First-principles data

SmPt₄Al₆ [P6̄m2, No. 187] was studied in r2SCAN, where its E$_{form}$ equals -1.11 eV per atom.

Ni2SnSe3 [P-3m1] was studied in r2SCAN+rVV10, where its E$_{form}$ equals -0.37 eV per atom.

Within r2SCAN, Ho3Te2 [Pnma] is found to have an E$_{form}$ of -1.22 eV per atom.

Fe$_{5}$AlSi$_{4}$ [P4/mmm] was studied in r2SCAN, where its E$_{form}$ equals -0.28 eV per atom.

BABF (BaAl(BO$_{3}$)F$_{2}$) [P$\bar{6}$2c] was studied in r2SCAN+rVV10, where its E$_{form}$ equals -3.50 eV per atom.

ordered Ga$_{0.5}$Al$_{0.5}$N [Pna2$_{1}$] was studied in r2SCANh, where its E$_{form}$ equals -1.16 eV per atom.

Gd3TaO7 [Cmcm] was studied in r2SCAN, where its E$_{form}$ equals -3.62 eV per atom.

clinopyroxene SrCoGe$_{2}$O$_{6}$ was studied in r2SCAN+U, where its E$_{form}$ equals -2.15 eV per atom.

Within r2SCAN, Co$_{5}$Sn$_{7}$ [I4mm] is found to have an E$_{form}$ of 0.08 eV per atom.

CaMgZn [Amm2] was studied in r2SCAN, where its E$_{form}$ equals -0.19 eV per atom.

KAu$_{2}$Cd$_{4}$ [P4$_{2}$/mnm] was studied in PBEsol, where its E$_{form}$ equals -0.21 eV per atom.

Within r2SCAN, La$_{2}$ZnNiO$_{6}$ [R$\bar{3}$] is found to have an E$_{form}$ of -2.55 eV per atom.

TbHfON [R3m] was studied in r2SCAN, where its E$_{form}$ equals -2.38 eV per atom.

Within r2SCAN, Al$_{3}$BN$_{4}$ [P1] (nonmagnetic calculation) is found to have an E$_{form}$ of -1.36 eV per atom.

AgBi3 [Imm2] was studied in rev-vdW-DF2, where its E$_{form}$ equals 0.12 eV per atom.

Within r2SCAN+U, Li$_{2}$NiO$_{3}$ [C2/m] is found to have an E$_{form}$ of -1.60 eV per atom.

Ti$_{2}$W$_{2}$C$_{3}$ [C2/m] was studied in r2SCAN, where its E$_{form}$ equals -0.58 eV per atom.

Bi$_{6}$WO$_{12}$ [R$\bar{3}$] was studied in r2SCAN+rVV10, where its E$_{form}$ equals -1.59 eV per atom.

VPd$_{2}$ [Immm] was studied in r2SCAN, where its E$_{form}$ equals -0.31 eV per atom.

Ca$_{3}$Pt$_{2}$Ge$_{3}$ [Cmcm] was studied in r2SCAN, where its E$_{form}$ equals -0.92 eV per atom.

MnPd$_{6}$Bi [P4/mmm] was studied in r2SCAN+rVV10, where its E$_{form}$ equals -0.32 eV per atom.

Bi$_{2}$Se$_{2}$S [R$\bar{3}$m] was studied in vdW-DF3-opt2, where its E$_{form}$ equals -0.40 eV per atom.

CaPd$_{3}$B [Pm$\bar{3}$m] (nonmagnetic calculation) was studied in r2SCAN+rVV10, where its E$_{form}$ equals -0.55 eV per atom.

Within r2SCAN+rVV10, rubidium carbonate (Rb$_{2}$CO$_{3}$) [P2$_{1}$/c] is found to have an E$_{form}$ of -1.93 eV per atom. Measurements on it find a formation enthalpy of -1133 kJ/mol, or -1.957 eV/atom (298 K).